| Crystal | System | Theory | Remark | Strain imposed on the film's plane through the basal lattice constant (positive if tensile) [%] | Strain imposed on the film's plane through lattice constant c (positive if tensile) [%] |
|---|---|---|---|---|---|
| rutile cell of 8 TiO2 formula units with 2 Ti replaced with Y and 1 O atom removed | lowest arrangement found, (101) film clamped to the lattice of MoO2, space group P1 | r2SCAN+rVV10 | not checked against measurements; the film keeps a shear from its dopants' order | 2.34 | -11.35 |